According to hybrid DFT (HSE06), an O vacancy with Mg in place of Hf beside it near the interface of monoclinic HfO2(001) on amorphous SiO2 (within monoclinic HfO2, 0.7 Å away from interface no. 1) (remark: one site in one model; shallow levels aren't counted) has a stable charge with the Fermi level at the VBM of monoclinic HfO2 of 0.00 e and a stable charge with the Fermi level at the CBM of monoclinic HfO2 of -1 e.